Computed values

Q: What does PET-OMat-S (machine-learned potential) give for Se substituting for Te (next to 1 Ac, 3 Na and 2 Sb) in Na2AcSbTe4 (P2/m) (1 in 16)?
A: The substitutional energy is -0.33 eV.